First-principles data

Compound	Symmetry	System	Theory	Shear modulus μ [GPa]	Young's modulus E [GPa]
Ba1 Hg1 Zn1	No. 194	no spin	r2SCAN	10	27